| compound | symmetry | case | functional | result |
|---|---|---|---|---|
| cubic HfMoV<sub>4</sub> | F-43m, cubic | - | PBEsol | density of states within about 0.2 eV of the Fermi energy 1.562 states/eV per atom; G<sub>VRH</sub> 29.78 GPa; Young's modulus E in the Hill approximation 84.97 GPa; c<sub>11</sub> 227.0 GPa; c<sub>12</sub> 177.1 GPa; c<sub>44</sub> 33.51 GPa |
| cubic MgScAu<sub>2</sub> | Fm-3m, cubic | - | LDA | density of states within about 0.2 eV of the Fermi energy 0.491 states/eV per atom; average Fermi velocity 7.395 10⁵ m/s |
| La2NiSi | R3m | on the lattice of La2NiGa | PBEsol | density of states within about 0.2 eV of the Fermi energy 0.633 states/eV per atom; average Fermi velocity 2.754 10⁵ m/s; intraband plasma frequency ω<sub>p</sub> (isotropic average) 2.166 eV; bare in-plane plasma frequency ω<sub>p</sub>,ab 2.157 eV; Drude plasma frequency for light polarized along c 2.184 eV; orientationally averaged ρλ figure of merit 34.37 10⁻¹⁶ Ω m² |
| tetragonal CaScSe<sub>2</sub> | P4/mmm, tetragonal | lattice parameters set to CaYSe<sub>2</sub> values | r2SCAN | density of states within about 0.2 eV of the Fermi energy 0.484 states/eV per atom; average Fermi velocity 4.912 10⁵ m/s |
| tetragonal Cu<sub>8</sub>PdPt | P4/m, tetragonal | lattice parameters set to Ir<sub>8</sub>PdPt values | optB88-vdW | density of states within about 0.2 eV of the Fermi energy 0.403 states/eV per atom |
| tetragonal Sc<sub>2</sub>NbAlC | P4/mmm, tetragonal | - | MS1 | density of states within about 0.2 eV of the Fermi energy 0.587 states/eV per atom |
| orthorhombic W<sub>2</sub>RhNi | Pmm2, orthorhombic | - | LDA | density of states within about 0.2 eV of the Fermi energy 0.674 states/eV per atom; average Fermi velocity 4.342 10⁵ m/s |
| orthorhombic Ta<sub>2</sub>NbAsB<sub>2</sub> | Amm2, orthorhombic | lattice parameters set to Ta<sub>2</sub>NbAsP<sub>2</sub> values | r2SCAN+D3(BJ) | density of states within about 0.2 eV of the Fermi energy 0.660 states/eV per atom |